Compound; Space group; Functional; Remark; ΔE vs. fluorite phase [meV/atom]
monoclinic zirconia; P2_1/c, no. 14; WC; doubtful: it includes the strain energy of another functional's geometry; -46.15